Computed values

- Ga4AsSb3 (#160), Si_Ga (site 3 of 4), 25% Si doping: r2SCAN+D4 near-Fermi-level density of states (DOS, window half-width ≈ 0.4 eV) 0.230 states/eV per atom
- theta-aluminum(III) oxide(001) slab, 11.0 Å thick film: DFT-LDA (remark: doubtful: it includes the strain energy of another functional's geometry) surface energy σ 1.8 J m⁻² [experiment: Al2O3 (phase not stated): mean surface energy = 0.905 J/m² (face)]
- zinc-blende ZnS(110) slab (#216), 5.8 Å thick film: DFT (PBE) average nearest-neighbor distance 2.300 Å, film thickness (nucleus to nucleus) 4.087 Å, shortest interatomic distance 2.274 Å
- WGeSi (#107): PET-OMat-S (machine-learned potential) VRH shear modulus G 138.9 GPa, Young's modulus (Voigt–Reuss–Hill average) 334.7 GPa, elastic stiffness c11 326.0 GPa, elastic stiffness c12 137.5 GPa, elastic stiffness c13 91.78 GPa, elastic stiffness c33 410.2 GPa
- xenotime yttrium(III) phosphate (#141), N_O, 1 out of 24: SevenNet-0+D3(BJ) (machine-learned potential) ΔE_sub 5.1 eV
- Mg3Sb2 (P-3m1), neutral Sb vacancy, under -1.5% of biaxial strain in the (0001) plane, 45-atom cell, Mg-rich: PET-OMAD-S (machine-learned potential) defect formation enthalpy ΔH_f 0.8 eV
- Si4GeC3 (#215), Si_C^0, 32-atom supercell: r2SCAN meta-GGA average outward relaxation of the first-neighbor shell around the defect 0.303 Å, displacement d_max of the most displaced host atom 0.311 Å
- TiHfN2 (#123): RPBE (remark: doubtful: it includes the strain energy of another functional's geometry) ΔE_f -1.5 eV per atom
- CdZnO2 (P3m1), (11-20) surface, 6.9 Å film: HSE06 hybrid DFT ionization energy 6.8 eV
- Hf2N2O (#12): DFT (PBEsol) lattice parameter a 13.55 Å, cell length b 3.240 Å, cell length c 8.126 Å, ρ_calc 11.38 g cm⁻³, average nearest-neighbor distance 2.116 Å, conventional unit cell angle β 100.3 °
- TaLaMg2O6 (#148): RPBE electron effective mass m* 1.56 mₑ
- ZnPbO2 (#11): r2SCAN meta-GGA average volume per atom 17 Å^3/atom
- Sc2SeTe2, V_Te^0 in a sheet, 35-atom supercell, elemental reference states: SevenNet-l3i5 (machine-learned potential) defect formation enthalpy ΔH_f 1.5 eV
- CdSiP2 (cadmium silicon diphosphide) (#160), (11-20) surface, 3.9 Å thick film: revPBE (remark: doubtful: it includes the strain energy of another functional's geometry) surface energy σ 0.2 J m⁻²
- GaB2As3 (#156), Cu_i^0, 24-atom supercell: DFT (PBEsol) displacement d_max of the most displaced host atom 0.349 Å
- 6R-calcium disilicide, Si_i^0, 24-atom supercell: DFT (PBE) near-Fermi-level density of states (DOS, window half-width ≈ 0.4 eV) 0.249 states/eV per atom